formula  case  theory  remark  length of the new Si-O bond in the product [Å]  length of the new H-O bond in the product [Å]
amorphous SiO₂ film surface with an areal OH density of 4.1/nm²  reaction O-H* + SiH(NMe2)3 → O-Si(NMe2)3* + H2 (SiH(NMe2)3 = tris(dimethylamino)silane), A = 1.45 nm² per cell  r²SCAN+rVV10  one patch of a glass that a learned potential made; the slab has a lower form  1.70  0.98